First-principles data

Ba2Zn2(AsO4)2(TeO3) (space group P21/c)
functional: DFT-r2SCAN
density ρ: 5.04 g/cc
E$_{compound}$ − E$_{competing}$ phases: -3 meV per atom
atomisation energy per atom: 4.54 eV/atom

rhombohedral Sr$_{4}$Ba$_{3}$O$_{7}$ (space group R$\bar{3}$m)
functional: r2SCAN+rVV10
density ρ: 5.56 g/cc
E$_{compound}$ − E$_{competing}$ phases: 22 meV per atom
atomisation energy per atom: 5.37 eV/atom

CaAs2O6 (space group P-31m)
functional: r2SCAN+rVV10
density ρ: 4.64 g/cc
E$_{compound}$ − E$_{competing}$ phases: -84 meV per atom
atomisation energy per atom: 4.82 eV/atom

Ni$_{6}$Nb$_{7}$ mu phase
functional: DFT-PBEsol
density ρ: 9.12 g/cc
E$_{compound}$ − E$_{competing}$ phases: -12 meV per atom
density of states at the Fermi energy: 1.05 per eV per atom

cubic VY$_{3}$O$_{6}$ (space group Ia$\bar{3}$)
functional: r2SCAN+U
density ρ: 5.00 g/cc
E$_{compound}$ − E$_{competing}$ phases: 96 meV per atom

cubic HgMg$_{3}$Te$_{4}$ (space group P$\bar{4}$3m)
functional: r2SCAN+rVV10
density ρ: 4.83 g/cc
E$_{compound}$ − E$_{competing}$ phases: 10 meV per atom
atomisation energy per atom: 2.81 eV/atom

cubic ScBiBa$_{2}$O$_{6}$ (space group Fm$\bar{3}$m)
functional: DFT-r2SCAN
density ρ: 7.04 g/cc
E$_{compound}$ − E$_{competing}$ phases: -98 meV per atom
atomisation energy per atom: 5.42 eV/atom

rhombohedral VTi$_{2}$C$_{2}$ (space group R$\bar{3}$m)
functional: DFT-r2SCAN
density ρ: 4.98 g/cc
E$_{compound}$ − E$_{competing}$ phases: 116 meV per atom
atomisation energy per atom: 6.57 eV/atom
density of states at the Fermi energy: 0.61 per eV per atom